Computed values

crystal, case, theory, remark, E_form [eV]
fcc Al, "neutral point defect H_i, relative to the pure elements, supercell of 27 atoms", PBE, doubtful, 0.83